Simulation summary

Formula, Symmetry, Case, Functional, Remark, Strain-induced change in total energy [meV per atom], "Average in-plane normal stress (+ tensile, − compressive) [GPa]"
C₄Cl₄S₃, "P1̄, no. 2", +0.75% equibiaxial strain in (001), r2SCAN+rVV10, -, 0.184, 0.165
potassium ruthenium bismuth oxide KRuBi₂O₆, "R3, no. 146", -1.2% equibiaxial strain in (0001), PET-OMat-S (machine-learned potential), -, 2.338, -1.978
ordered LaTa₀.₅Nb₀.₅O₄, "C2, no. 5", +0.8% equibiaxial strain in (100), r²SCAN, -, 0.681, 1.213
barium zirconium lead oxide BaZrPbO₅, "C2/c, no. 15", "(100) plane strained biaxially by +1%, remaining dimensions unchanged", MACE-MPA-0 (machine-learned potential), -, 2.139, 1.933
IrMn₃Ag₂ intermetallic, "Pm, no. 6", -3% equibiaxial strain in (001), HSE, doubtful, 10.99, -2.848
barium vanadium oxide BaV₃O₈, "C2/m, no. 12", "(001) plane strained biaxially by +2%, remaining dimensions unchanged", PET-OMat-S (machine-learned potential), -, 5.070, 2.459
ordered Cd₀.₂₅Hg₀.₇₅Te, "Pmn2₁, no. 31", -1.5% equibiaxial strain in (001), r²SCAN, -, 3.877, -1.135
Ge₂SiN₄, "Fd3̄m, no. 227", "(001) plane strained biaxially by -2.25%, remaining dimensions unchanged", PET-OMat-S (machine-learned potential), -, 18.82, -14.81